Simulation summary

Within HISS, a N3≡Si• dangling bond near the Si₃N₄/Al₀.₂₅Ga₀.₇₅N polar-face interfaces (5.1 Å into the amorphous Si3N4 from interface 2, the N face, (000-1), of Al0.25Ga0.75N against Si3N4, total charge 0, reaction: Si• + HF → Si-F + H) (remark: one path at one site in one model; a higher saddle may be missing; more than one step, with one saddle converged; not checked against measurements) is found to have an energy of the transition state relative to the neutral dangling bond alone and HF in the gas of 0.27 eV. A Si dangling bond (backed by three Si, a centre of the Pb family) near the interface of Si2N2O on Si(001) (0.8 Å into the Si from interface 1, total charge 0, reaction: Si• + HF → Si-F + H) was studied in DFT (r2SCAN) (remark: one path at one site in one model; the released atom ends up bonded, not free; an end point may not be fully relaxed; not checked against measurements), where its energy of the transition state relative to the neutral dangling bond alone and HF in the gas equals 1.04 eV, its energy of the final state relative to the neutral dangling bond alone and HF in the gas equals -0.80 eV and its reaction energy from separated reactants to separated products equals 0.49 eV. Within hybrid DFT (HSE06), a Si DB (back bonds: 2 Ge, 1 Si) near the HfO₂/SiO₂/Si₀.₇₅Ge₀.₂₅(001) interface (Si₀.₇₅Ge₀.₂₅ pseudomorphic to Si) (0.6 Å into the Si0.75Ge0.25 from interface 4, the lower (001) face of Si0.75Ge0.25 against SiO2, total charge 0, reaction: Si• + HF → Si-F + H) (remark: one path at one site in one model; a route with other bond changes is lower; the released atom ends up bonded, not free; not checked against measurements) is found to have an energy of the transition state relative to the neutral dangling bond alone and HF in the gas of 1.69 eV. Within RPBE, an O₂Si-back-bonded Si dangling bond near the SiO₂/Si(001) interface of model 2 (0.9 Å into the amorphous SiO2 from interface 1, total charge 0, reaction: Si• + HF → Si-F + H) (remark: one path at one site in one model; a route with other bond changes is lower; the released atom ends up bonded, not free; an end point may not be fully relaxed; more than one step, with one saddle converged; not checked against measurements) is found to have an energy of the transition state relative to the neutral dangling bond alone and HF in the gas of 0.95 eV.